First-principles data

According to one-shot HSE06 on r²SCAN+rVV10 orbitals and geometries, a Pbcn HfO<sub>2</sub> (111) slab in vacuum (5 cation layers) (indexed with a = 4.9 Å, b = 5.7 Å, c = 5.2 Å, slab cell relaxed in plane, per-area values normalized to the as-cut area, no adsorbates) (remark: not checked against measurements) has a relative energy of the parent bulk polymorph, referenced to bulk monoclinic P21/c of 65.4 meV per cation.
According to PBEsol on r²SCAN+rVV10 geometries, a free-standing (110) film of 6 cation layers cut from tetragonal (P42/nmc) Hf0.5Zr0.5O2 (indexed on a 3.6 × 3.6 × 5.2 Å cell, Hf and Zr in alternate planes, with 2 × (O replaced by 2 F) on each face per 26 Å² cell) (remark: not checked against measurements) has a relative energy of the parent bulk polymorph, referenced to bulk monoclinic P21/c of 106.6 meV per cation.
At the one-shot HSE06 on r²SCAN+rVV10 orbitals and geometries level, a free-standing (100) film of 8 cation layers cut from non-polar orthorhombic (Pbcn) ZrO2 (indexed on a 5.0 × 5.6 × 5.2 Å cell, bare) (remark: not checked against measurements) shows a relative energy of the parent bulk polymorph, referenced to bulk monoclinic P21/c of 108.6 meV per cation.